DFT results

Crystal & Symmetry & System & Functional & Result \\
\hline
Sc$_{4}$GeTe$_{3}$ & Cmmm & Sb on the Ge site, 1/4 substitution & PBEsol & D(E) averaged from about 0.4 eV below to about 0.4 eV above E$_{F}$ 0.513 states/eV per atom \\
AlCuMg$_{2}$ & P4mm & Zn on the Mg site (next to 1 Al, 4 Cu and 8 Mg), 1/16 substitution & AM05 & D(E) averaged from about 0.4 eV below to about 0.4 eV above E$_{F}$ 0.344 states/eV per atom \\
Zr4Mo4CN7 & Pm & neutral N interstitial, 32-atom cell & HSE06 & D(E) averaged from about 0.4 eV below to about 0.4 eV above E$_{F}$ 0.240 states/eV per atom \\
Ir$_{3}$Y & C2/m & - & PBEsol & D(E) averaged from about 0.4 eV below to about 0.4 eV above E$_{F}$ 0.905 states/eV per atom \\
In$_{2}$LaMg$_{6}$ & P4/mmm & - & HSE06 & D(E) averaged from about 0.4 eV below to about 0.4 eV above E$_{F}$ 0.322 states/eV per atom \\
Nb4WCr3N4 & Amm2 & - & SCAN & D(E) averaged from about 0.4 eV below to about 0.4 eV above E$_{F}$ 0.348 states/eV per atom \\
ordered HfTa$_{0.5}$Nb$_{0.5}$Ge & Immm & Zr on the Hf site, 1/10 substitution & LDA & D(E) averaged from about 0.4 eV below to about 0.4 eV above E$_{F}$ 0.492 states/eV per atom \\
infinite-layer NiPrO$_{2}$ & - & - & PBEsol & D(E) averaged from about 0.4 eV below to about 0.4 eV above E$_{F}$ 1.663 states/eV per atom; electron spin polarization in an energy window around E$_{F}$ 83.18 %; maximum local spin moment 1.882 μB \\
TaSi$_{2}$ (tantalum disilicide) & P3$_{1}$12 & Nb on the Si site, 1/18 substitution & SCAN+rVV10 & D(E) averaged from about 0.4 eV below to about 0.4 eV above E$_{F}$ 0.322 states/eV per atom \\
NbRh3 & Pm-3m & Si substituting for Rh, 16.7% Si & vdW-DF-cx & D(E) averaged from about 0.4 eV below to about 0.4 eV above E$_{F}$ 0.826 states/eV per atom \\
CoLa$_{2}$MgC & P4/mmm & - & rev-vdW-DF2 & D(E) averaged from about 0.4 eV below to about 0.4 eV above E$_{F}$ 0.708 states/eV per atom \\
NpGe$_{3}$ & P4/mmm & neutral Np vacancy, supercell size: 32 atoms & LDA+U & D(E) averaged from about 0.4 eV below to about 0.4 eV above E$_{F}$ 0.464 states/eV per atom; electron spin polarization in an energy window around E$_{F}$ 11.24 %; net spin magnetic moment per cell 5.621 μB; maximum local spin moment 3.738 μB \\